Simulation summary

crystal  space group  functional  result
Ba6SnN2Te  P-6m2  r2SCAN+rVV10  dielectric factor 1/ε_∞ − 1/ε_0 in the Fröhlich cooling rate 0.0557
Pt4Sn3Sb2Se3  R3  DFT-r2SCAN  ρ 10.38 g/cc; decomposition energy ΔE_d (compound minus competing phases) 14 meV atom⁻¹; crystal binding energy relative to isolated atoms 4.36 eV/atom